RhYO3 [Pnma] was studied in DFT (r2SCAN), where its ωLO,max equals 655 cm^-1. ThAl4C4 [I4/m] was studied in DFT (r2SCAN), where its average volume per atom equals 12.5 Å³ per atom. DyRbS2 [R-3m] was studied in r²SCAN+rVV10, where its Rb RMS displacement per axis at 298 K equals 0.121 Å, its Dy RMS displacement per axis at 298 K equals 0.085 Å and its S RMS displacement per axis at 298 K equals 0.091 Å. Within HSE06 + spin-orbit coupling, free carriers (electrons) in AlHg2CuSe4 [I-4] is found to have a highest power factor normalised by the relaxation time at 300 K of 1.2 ×10¹⁰ W/(m K² s), a highest power factor normalised by the relaxation time at 600 K of 3.1 ×10¹⁰ W/(m K² s) and a highest power factor normalised by the relaxation time at 900 K of 5.7 ×10¹⁰ W/(m K² s).